DFT (r2SCAN) gives Li$_{2}$O$_{4}$Rb$_{2}$Si (#2) (species: Li) a ΔE for Li(s) release of 3.19 eV per Li atom and a first-step mass loss due to Li release of 2.8 %.